Calculated properties

* PdSbTe in P2<sub>1</sub>/c: r²SCAN+rVV10 mean interband ε2 from 800 to 2500 nm 28
* Ga<sub>2</sub>Mn<sub>3</sub>TiC<sub>2</sub> in P3m1: r²SCAN mean interband ε2 from 800 to 2500 nm 32
* NiVTi in P4/nmm: r²SCAN mean interband ε2 from 800 to 2500 nm 45
* Y<sub>4</sub>C<sub>2</sub>SbS in P-6m2: r²SCAN mean interband ε2 from 800 to 2500 nm 11